First-principles data

Compound  Space group  Case  Functional  Result
Ge$_{3}$Si (110)  I$\bar{4}$2d  7.9-Å-thick slab passivated with hydrogen  HISS  ionization potential 5.06 eV
niobium cobalt silicide NbCoSi  R$\bar{3}$m  -  hybrid DFT (HSE06)  volume 14.9 Å³ per atom